Calculated properties

Task: estimate the r2SCAN on HSE06 geometries result for Ta_Hf-F_O in HZO (Pc) (polar orthorhombic phase, Hf and Zr in alternate (001) planes, charge -1, spin 1/2, on the O site with 2 Hf and 2 Zr at a mean 2.19 Å, about C1 symmetry, nucleus: O with 2 Zr at 2.04 to 2.21 Å and 1 Hf at 2.11 Å, 3.56 Å from the atom with the most spin) (remark: this charge is never the stable one; in a test radical the isotropic part was over 25% off the all-electron value).
Answer: ¹⁷O Fermi contact term -11.0 MHz and uniaxial hyperfine constant b of the oxygen-17 nucleus (A∥ = a + 2b) -2.98 MHz

Task: estimate the B2GP-PLYP-D3(BJ)//ωB97X-D3(BJ) result for the gas-phase dissociative electron attachment e⁻ + SePhCl → SeCl + Ph⁻ (remark: not checked against measurements).
Answer: thermodynamic energy threshold E_thr at 0 K 2.10 eV

Q: What does r2SCAN+rVV10//rev-vdW-DF2 give for the reaction CH3OH* → CH2OH* + H* on Mo(110) precovered with 5.3 Cl per nm² (1.12 nm² cell) (remark: not checked against measurements; the layer rearranges into a higher form than its reference, and a lower one may exist)?
A: The reaction energy for separately adsorbed reactants and products is 0.00 eV.

Task: estimate the RPBE on rescaled PBEsol geometries result for adsorbed atomic I on the (0001) surface of Ru (P63/mmc) (unreconstructed, with the B step (close-packed, with a triangular microfacet), on the vicinal (01-19) surface with terraces 10.5 Å wide on average, between A and B steps in turn, one I per 8.1 Å of step, with I in the terrace's middle, in an hcp hollow, bonded to 3 Ru of the terrace) (remark: not checked against measurements).
Answer: energy relative to the most stable terrace site 0.07 eV